Task: estimate the r²SCAN result for substitutional Sb on Si sites at the (131) twin boundary of C54-TiSi2 (substituting on the most open Si site, one solute atom per 0.73 nm², with a the shortest axis and c the longest) (remark: not checked against measurements).
Answer: segregation energy relative to a substitutional site in bulk TiSi2 (negative = favorable segregation) 0.15 eV

Task: estimate the r²SCAN result for Cl substituting for Ti at the metastable form of the coincidence interface of C54 TiSi2(001) with N-terminated wurtzite AlN(000-1) (substituting on the most open Ti site, one solute atom per 0.79 nm², matched at 4:9 surface cells, rotated by 0.1°, AlN strained by 2.5% and 1.9%, with a the shortest axis and c the longest) (remark: not checked against measurements; an idealized interface, with no sites tried inside the AlN; the clean interface may be only metastable; the solute relaxes over 1 Å off that site).
Answer: segregation energy relative to a substitutional site in bulk TiSi2 (negative = favorable segregation) -3.33 eV

Task: estimate the r²SCAN result for S substituting for Si at the coherent interface of C54 TiSi2(001) with O-terminated α-quartz SiO2(0001) (substituting on the most open Si site, one solute atom per 0.59 nm², matched at 1:1 surface cells, rotated by 0.1°, SiO2 strained by -2.9% and -3.4%, with a the shortest axis and c the longest) (remark: not checked against measurements; an idealized interface, with no sites tried inside the SiO2).
Answer: segregation energy relative to a substitutional site in bulk TiSi2 (negative = favorable segregation) -0.85 eV

Task: estimate the r²SCAN result for S substituting for Ti at the coincidence interface of C54 TiSi2(001) with Ru(0001) (interface of 1:3 surface cells with one solute atom in each 0.79 nm², lattices rotated 29.9° relative to each other, Ru strain components 2% and 1.4%, shortest cell edge a and longest c) (remark: not checked against measurements; an idealized interface, with no sites tried inside the Ru).
Answer: energy of the solute at its most stable segregation site minus that on a substitutional site in bulk TiSi2 -1.25 eV